Simulation summary

Formula & Symmetry & Case & Theory & Result \\
\hline
FeTe & Cmme & Ga substituting for Fe, under -2.4% of biaxial strain in the (001) plane, 1 in 16 & DFT (r2SCAN) & average DOS within approximately ±0.4 eV of the Fermi level 0.572 states/eV per atom; spin polarisation of the electronic states near the Fermi level -7.52 %; total magnetic moment per cell 2.375 μB; largest local spin magnetic moment μ$_{spin}$ 2.781 μB \\
Bi2SeSI2 & Pmc21 & - & DFT (LDA) & E$_{form}$ -0.6 eV per atom \\
ScTaO4 & Pc & neutral Ta vacancy, 24-atom cell & hybrid DFT (HSE06) & calculated largest gap near E$_{F}$ 2.328 eV; calculated E$_{gap}$ (HOMO-LUMO) 2.196 eV; total magnetic moment per cell 3 μB; largest local spin magnetic moment μ$_{spin}$ 0.824 μB \\
Li3AuS2 & Ibam & (010) surface, 5.6 Å film & GLLB-SC & calculated smallest direct gap 4.947 eV \\
cobalt distannide (CoSn$_{2}$) & - & (101) surface slab, about 8 Å thick, with Si for the outermost Sn & DFT (r2SCAN) & E$_{vac}$ − E$_{F}$ 4.6 eV \\
Zn$_{2}$STe & P3m1 & (11-20) face, 8.1 Å film & HSE03 & calculated smallest direct gap 2.762 eV \\
chalcopyrite lithium indium diselenide & I-42d & (110) face, 8.4 Å film & DFT (PBEsol) & surface energy 0.4 J/m² \\
KAuCl4 & P21/c & neutral Au interstitial, 24-atom cell, from the pure elements & DFT (PBE) & E$_{f}$ 0.8 eV \\